Simulation summary

| Crystal | Space group | System | Method | Remark | Result |
|---|---|---|---|---|---|
| Au2Ag | - | (0001) film, about 14 Å thick ({111} on the underlying cubic axes) | WC | - | WF 5.08 eV |
| WSiC₂ (112̄0) surface | R3m | 9.3 Å thin film | r²SCAN | - | electronic DOS in a window of about ±0.2 eV centered on the Fermi energy 0.359 states/eV per atom |
| HfTiV₂O₈ | Cm | - | PBEsol | - | lattice parameter a 12.40 Å; b 3.777 Å; unit-cell edge length c 6.546 Å |
| GeBiSbTe₄ | - | Ga replacing Ge (GaGe) in a sheet, 1 out of 4 | PBEsol | doubtful: the moment doesn't fit the electron count, so bands are partly filled on this k-mesh | net magnetic moment of the simulation cell (spin only) 0.555 μB; max. atomic spin moment ms 0.048 μB |
| In₂NP (112̄0) surface | P3m1 | 3.9 Å thin film | LAK | - | IP 5.58 eV |
| Hf₃Zr₂S₉Se | Cm | - | PET-OMat-S+D3(BJ) (machine-learned potential) | - | bulk elastic modulus 41 GPa |
| ordered Sn₀.₅Ge₀.₅ | Iba2 | - | r²SCAN | - | electronic DOS in a window of about ±0.4 eV centered on the Fermi energy 0.203 states/eV per atom; mixing enthalpy (reference states: Sn and Ge, both in space group Ia3̄) 27.03 meV per atom |
| WMo₂ | I4/mmm | - | SevenNet-l3i5 (machine-learned potential) | - | E_f -0.04 eV per atom |
| HfZrZn (110) surface | I4mm | 9.1 Å thin film | PBEsol | - | calculated band gap Eg 0.00 eV |
| D022 TaAl₃ | - | - | r²SCAN | - | electronic DOS in a window of about ±0.2 eV centered on the Fermi energy 0.134 states/eV per atom |
| Li4NiPdAs4 | C2/m | (100) surface, 18.9 Å film | PW91 | doubtful: it includes the strain energy of another functional's geometry | E_surf 0.28 J/m^2 |
| Sn₂Si₆C₇Ge | P3m1 | neutral Si vacancy (VSi) (site 1 of 6), 48-atom supercell, elemental reference states | SevenNet-l3i5 (machine-learned potential) | - | formation energy 6.01 eV |
| Ta | - | slab cut parallel to the (001) plane, around 10 angstroms thick, outermost tantalum swapped out for iron | PBE | - | electronic DOS in a window of about ±0.2 eV centered on the Fermi energy 1.556 states/eV per atom; spin polarization P close to the Fermi level -20.12 % |
| CoNi₃Si₈ | Pm3̄m | - | PW91 | - | electronic DOS in a window of about ±0.4 eV centered on the Fermi energy 0.211 states/eV per atom |
| ordered Mg₀.₈₇₅Zn₀.₁₂₅O | Cmmm | - | TPSS | - | calculated widest band gap in the vicinity of the Fermi level 3.837 eV; calculated highest occupied to lowest unoccupied eigenvalue gap 3.837 eV |
| TaMoS₂Se₂ | P6̄m2 | In replacing Mo (InMo), 1 out of 4 | PBE+D3(BJ) | - | lattice parameter a 3.366 Å; unit-cell edge length c 12.23 Å; average bond length at the dopant site (6 nearest neighbors) 2.597 Å; volumetric strain based on volume per atom 3.910 % |